Calculated properties

## α-Al2O3 [R-3c], Hg on Al's site, charge +1, spin 1, about C3 symmetry, nucleus: O with 4 Al at 1.84 to 2.01 Å, 4.2 Å from the atom with the most spin, mean of 3 alike
DD-PBE0 on HSE06 geometries results
¹⁷O Fermi contact term: -3.19 MHz
¹⁷O dipolar hyperfine coupling T (A∥ = a_iso + 2T): -1.80 MHz
¹⁷O nuclear quadrupole coupling e²Qq/h: 2.13 MHz
Voronoi atomic spin population ρ: 0.019 electrons

## β-gallia, Ti substitutional on Ga, charge 0, spin 1/2, on the Ga site with 6 O at a mean 2.00 Å, about Cs symmetry, nucleus: O with 2 Ga at 1.82 to 1.93 Å and 1 Ti at 2.01 Å, 2.01 Å from the atom with the most spin, mean of 2 alike
PBEsol on HSE06 geometries results
¹⁷O Fermi contact term: 0.68 MHz
¹⁷O dipolar hyperfine coupling T (A∥ = a_iso + 2T): -1.81 MHz
¹⁷O nuclear quadrupole coupling e²Qq/h: -3.63 MHz
Voronoi atomic spin population ρ: 0.014 electrons

## monoclinic ZrO2 [P21/c], Ge on Zr's site next to Nb on Zr's site, charge 0, spin 1/2, about C1 symmetry, nucleus: O with 1 Nb at 2.07 Å and 2 Zr at 2.11 to 2.20 Å, 2.6 Å from the atom with the most spin
DFT-HSE06 results
remark: this charge is never the stable one
¹⁷O Fermi contact term: -49.9 MHz
¹⁷O dipolar hyperfine coupling T (A∥ = a_iso + 2T): -6.77 MHz
¹⁷O nuclear quadrupole coupling e²Qq/h: -1.50 MHz
asymmetry parameter η: 0.15
Voronoi atomic spin population ρ: 0.058 electrons
s contribution to the site's PAW-sphere spin magnetisation: 0.006 electrons

## monoclinic hafnium dioxide [P21/c], Os substitutional on Hf, charge 0, spin 1, about C1 symmetry, nucleus: O with 3 Hf at 2.07 to 2.13 Å, 2.71 Å from the atom with the most spin
PBEsol on HSE06 geometries results
¹⁷O Fermi contact term: -12.3 MHz
¹⁷O dipolar hyperfine coupling T (A∥ = a_iso + 2T): -4.09 MHz
¹⁷O nuclear quadrupole coupling e²Qq/h: 1.13 MHz
Voronoi atomic spin population ρ: 0.058 electrons

## α-quartz silicon dioxide [P3221], B substitutional on Si complexed with Li at an interstitial site, charge -1, spin 1/2, about C1 symmetry, nucleus: O with 2 Si at 1.59 to 1.66 Å, 1.66 Å from the atom with the most spin
r2SCAN on HSE06 geometries results
remark: this charge is never the stable one; in a test radical the isotropic part was over 25% off the all-electron value
¹⁷O Fermi contact term: -26.9 MHz
¹⁷O dipolar hyperfine coupling T (A∥ = a_iso + 2T): -3.26 MHz

## rock-salt magnesia, Ni substitutional on Mg, charge +1, spin 1/2, about D4h symmetry, nucleus: O with 1 Ni at 1.95 Å and 5 Mg at 2.11 to 2.31 Å, 1.95 Å from the atom with the most spin, mean of 4 alike
PBEsol on HSE06 geometries results
¹⁷O Fermi contact term: -9.46 MHz
¹⁷O dipolar hyperfine coupling T (A∥ = a_iso + 2T): -1.58 MHz
¹⁷O nuclear quadrupole coupling e²Qq/h: -5.67 MHz
Voronoi atomic spin population ρ: 0.002 electrons

## rutile TiO2 [P42/mnm], Ni on Ti's site, charge +1, spin 1/2, about C1 symmetry, nucleus: O with 1 Ni at 1.85 Å and 2 Ti at 1.93 to 2.00 Å, 3.71 Å from the atom with the most spin
DD-PBE0 on HSE06 geometries results
remark: this charge is never the stable one; the ground state is unsure
¹⁷O Fermi contact term: 3.78 MHz
¹⁷O dipolar hyperfine coupling T (A∥ = a_iso + 2T): 3.80 MHz
¹⁷O nuclear quadrupole coupling e²Qq/h: -6.96 MHz
Voronoi atomic spin population ρ: -0.005 electrons

## cubic Y2O3 [Ia-3], Zr on Y's site next to a vacancy of Y, charge -1, spin 1/2, on the Y site with 6 O at a mean 2.28 Å and the Y site with 6 O at a mean 2.28 Å, about C1 symmetry, nucleus: O with 3 Y at 2.28 to 2.40 Å, with the most spin
PBEsol on HSE06 geometries results
remark: this charge is never the stable one
¹⁷O Fermi contact term: -20.0 MHz
¹⁷O dipolar hyperfine coupling T (A∥ = a_iso + 2T): -87.2 MHz
¹⁷O nuclear quadrupole coupling e²Qq/h: -10.5 MHz
Voronoi atomic spin population ρ: 0.618 electrons

## ordered Hf0.5Zr0.5O2 [Pc], Al substitutional on Hf complexed with a N substitutional on O, polar orthorhombic phase, Hf and Zr in alternate (001) planes, charge -1, spin 1/2, on the O site with 2 Hf and 1 Zr at a mean 2.11 Å, about C1 symmetry, nucleus: O with 1 Al at 1.99 Å, 1 Hf at 2.01 Å and 1 Zr at 2.14 Å, 2.64 Å from the atom with the most spin
DFT-HSE06 results
remark: this charge is never the stable one
¹⁷O Fermi contact term: -7.96 MHz
¹⁷O dipolar hyperfine coupling T (A∥ = a_iso + 2T): -4.21 MHz
Voronoi atomic spin population ρ: 0.023 electrons
s contribution to the site's PAW-sphere spin magnetisation: 0.001 electrons
atomic p spin population ρp (PAW sphere): 0.019 electrons